Calculated properties

Sr incorporated on the Al sublattice ($\mathrm{Sr_{Al}}$) in CuAu-I Ga$_{0.5}$Al$_{0.5}$As (an ordered alloy) was studied in r²SCAN with HSE06 band edges (remark: a further charge may be stable; this method missed its lab check), where its q$_{max}$ (stable charge states) equals 0.00 e and its lowest thermodynamically stable charge state equals -1 e.
Zn on In's site beside a vacancy of Se in free-standing monolayer InSe was studied in rev-vdW-DF2 (remark: not checked against measurements), where its binding energy (> 0 is attractive) for neutral defects equals 0.36 eV.
N on O's site next to Si on Y's site in cubic Y2O3 [Ia-3] (charge 0, C1 symmetry) was studied in r²SCAN, where its d(N–Si) at the defect equals 1.739 Å, its ⟨d(Si–O)⟩ over 3 O neighbors of the defect Si equals 1.724 Å and its total magnetic moment (spin contribution) equals 0 μ_B.
Within r²SCAN+rVV10//rev-vdW-DF2, the reaction Si3H8* → SiH3SiH2SiH2* + H* on Si-terminated Mo3Si(110) precovered with 7.4 Br per nm² (1.35 nm² cell) (remark: the same calculation in rev-vdW-DF2 missed its lab check on clean surfaces' barriers; the layer rearranges into a higher form than its reference, and a lower one may exist; only an estimate, as no saddle converged; it binds differently on the clean surface) is found to have an E$_{TS}$(covered) − E$_{TS}$(clean), both relative to the gas phase of 2.76 eV.
the reaction Ru(cyclo[CCHCHCHCHCH])* → Ru* + cyclo[CCHCHCHCHCH]* on Ru(10-15) was studied in harmonic transition-state theory on RPBE//rev-vdW-DF2 (remark: an adsorbate's ring lies on the surface, and has nearly left its metal; no saddle, and the path may rise further), where its base-10 logarithm of the forward reaction rate constant in s⁻¹ at 200 °C equals 9.1, its base-10 logarithm of the forward reaction rate constant in s⁻¹ at 300 °C equals 9.7 and its base-10 logarithm of the forward reaction rate constant in s⁻¹ at 400 °C equals 10.1.
2 F added to a regular As-As bond near the interface of Al$_{2}$O$_{3}$ on the As-terminated (001) face of In$_{0.5}$Ga$_{0.5}$As (1.2 Å into the In0.5Ga0.5As from interface 1, the upper As-terminated (001) face of In0.5Ga0.5As against Al2O3) was studied in HSE (remark: one site in one model; the passivant doesn't stay bonded at the defect; the defect moves or rebonds away from this site; includes a wider rearrangement of the stack; not checked against measurements), where its total energy gain from adding 2 free F atoms, charge state 0 throughout equals 9.55 eV, its binding energy w.r.t. 2 gas-phase F atoms (positive when bound), Fermi level at the valence band edge of In$_{0.5}$Ga$_{0.5}$As equals 9.55 eV, its binding energy of 2 F atoms with respect to free atoms, positive for bound, Fermi level at the middle of the In$_{0.5}$Ga$_{0.5}$As band gap equals 9.55 eV and its binding energy of 2 F atoms with respect to free atoms, positive for bound, Fermi level at the In$_{0.5}$Ga$_{0.5}$As conduction-band edge equals 9.55 eV.
The ligand transfer F* + Sn(acac)2 → acac* + SnF(acac), which hands acac to a top Al atom (originally bonded to 5 F) on α-AlF$_{3}$ (11-20) surface (1.39 nm² cell) was studied in ωB97M-V//r²SCAN+rVV10 (remark: not checked against measurements), where its energy of the deepest minimum found relative to the separated reactants equals -3.99 eV and its ΔE from the most strongly bound state found to the isolated products equals 2.26 eV.
Within HSE, the Mg interstitial ($\mathrm{Mg_{i}}$) in zinc-blende AlAs (in the lowest form on its migration path) (remark: not checked against measurements) is found to have an isotropic elastic dipole in charge state +2 with the Fermi level at the VBM (positive for lattice expansion) of 7.6 eV.
thermal ALD of MoSi2 on Si-terminated hexagonal MoSi2(10-11) from Mo(C6H6)2, then SiH2I2 (doses: 10 Pa for 2 s then 100 Pa for 10 s, with 5 s purges) was studied in a mean-field microkinetic model on optB88-vdW//rev-vdW-DF2 (worse than guessing on published processes) (remark: this model missed its lab check; the model has no sink for the precursor's carbon, so any that stays limits growth; some by-products' volatility is assumed; saturation is unsure, as dense layers rebuild the surface; no growth of MoSi2, with solid SiC favoured; that may be false, as this functional puts deposition too far uphill), where its net growth per cycle of molybdenum at a deposition temperature of 400 °C equals 0.00 atoms/nm² and its net growth per cycle of silicon at a deposition temperature of 400 °C equals 0.0066 atoms/nm².
a supported Re_4 cluster on bare GaN(10-10) (lowest form found, unreacted with the surface) was studied in GGA-PBEsol (remark: the same calculation in r2SCAN+rVV10 missed its lab check), where its ΔE per atom relative to bulk metal equals 3.02 eV and its cluster binding energy per atom with respect to atoms in vacuum (> 0 if bound) equals 5.77 eV.
Within ωB97X-D3(BJ), the product complex of the gas-phase ligand exchange NbI5 + Al(C2H5)3 → Nb(C2H5)I4 + Al(C2H5)2I (singlet) is found to have a separation of the aluminum and iodine atoms between which the reaction forms a bond of 2.62 Å and a MBO(Al–I) for the bond formed during the reaction of 0.64.
Within r²SCAN, chlorine interstitial (Cl_i) in a-In-Ga-Zn-O with In:Ga:Zn = 1:1:2 (remark: a learned potential made the glass; not checked against measurements; a lower hop is often missed; one hop doesn't show how mobile it is) is found to have a σ(E$_{a}$) over sites, lowest single hop of Cl, q = -1 of 0.50 eV.